Computed values

NbHf2C2 in R-3m, #166 by r²SCAN -> resistivity times mean free path, ρλ (along c) 13.18 10⁻¹⁶ Ω m²
Y3CuZn2 in P4/mmm by r²SCAN -> resistivity times mean free path, ρλ (along c) 16.64 10⁻¹⁶ Ω m²
PdCoHf2Ge2 in P3m1, #156 by r²SCAN (remark: doubtful: two programs disagree under PBEsol) -> resistivity times mean free path, ρλ (along c) 66.20 10⁻¹⁶ Ω m²
BaAg3Ga in I4mm by r²SCAN -> resistivity times mean free path, ρλ (along c) 29.48 10⁻¹⁶ Ω m²
NiPdGe in P4/nmm, #129, +0.5% uniaxial strain along [001] by GGA-PBEsol -> resistivity times mean free path, ρλ (along c) 32.20 10⁻¹⁶ Ω m², energy relative to the unstrained cell 0.232 meV/atom, uniaxial stress, positive in tension 1.067 GPa
PdTiB in P-3m1, #164 by r²SCAN -> resistivity times mean free path, ρλ (along c) 77.85 10⁻¹⁶ Ω m²
Ru3Hf2Zr in P4/mmm, #123, on the lattice of ZrTi2Ru3 by GGA-PBEsol -> resistivity times mean free path, ρλ (along c) 16.19 10⁻¹⁶ Ω m²
LaCa in P4/nmm, #129 by GGA-PBEsol -> resistivity times mean free path, ρλ (along c) 26.23 10⁻¹⁶ Ω m²
AlHf2 in P63/mmc, #194, on the lattice of Nb2Al by GGA-PBEsol -> resistivity times mean free path, ρλ (along c) 7.582 10⁻¹⁶ Ω m²
Ti4ZrRh in P4/mmm, on the lattice of Hf4ZrRh by r²SCAN (remark: doubtful) -> resistivity times mean free path, ρλ (along c) 54.14 10⁻¹⁶ Ω m²
Pt3YP in P4mm, #99 by r²SCAN -> resistivity times mean free path, ρλ (along c) 16.43 10⁻¹⁶ Ω m²
PdPtSn4 in P4/mmm by r²SCAN -> resistivity times mean free path, ρλ (along c) 13.39 10⁻¹⁶ Ω m²
Ta2Pd3Ag in P4mm by GGA-PBEsol -> resistivity times mean free path, ρλ (along c) 39.25 10⁻¹⁶ Ω m²
ZnMo2Ti3 in P4/mmm, #123 by r²SCAN -> resistivity times mean free path, ρλ (along c) 13.05 10⁻¹⁶ Ω m²
Ag3Cu2La in P6/mmm, #191 by r²SCAN -> resistivity times mean free path, ρλ (along c) 7.452 10⁻¹⁶ Ω m²
W2P3 in P-6m2, #187 by GGA-PBEsol (remark: doubtful) -> resistivity times mean free path, ρλ (along c) 37.53 10⁻¹⁶ Ω m²
ScNb2Si in P4/mmm by GGA-PBEsol -> resistivity times mean free path, ρλ (along c) 16.53 10⁻¹⁶ Ω m²
CuZr4Mg in P4/mmm, #123 by r²SCAN -> resistivity times mean free path, ρλ (along c) 48.44 10⁻¹⁶ Ω m²
GaTaY in P4/nmm, #129, on the lattice of ScTaGa by r²SCAN -> resistivity times mean free path, ρλ (along c) 43.66 10⁻¹⁶ Ω m²
GaAgY in P63/mmc, #194 by r²SCAN -> resistivity times mean free path, ρλ (along c) 7.678 10⁻¹⁶ Ω m²
RhTi3Hf2 in R-3m, #166 by r²SCAN -> resistivity times mean free path, ρλ (along c) 13.76 10⁻¹⁶ Ω m²
cubic Laves phase Co2Zr, +1.6% uniaxial strain along [001], other dimensions held by GGA-PBEsol -> resistivity times mean free path, ρλ (along c) 8.235 10⁻¹⁶ Ω m², energy relative to the unstrained cell 3.319 meV/atom, uniaxial stress, positive in tension 4.839 GPa
WMo5 in P4/mmm, #123, on the lattice of Ta5W by r²SCAN -> resistivity times mean free path, ρλ (along c) 8.029 10⁻¹⁶ Ω m²
Al2AuPt2Ru in P-4m2, #115 by r²SCAN -> resistivity times mean free path, ρλ (along c) 45.94 10⁻¹⁶ Ω m²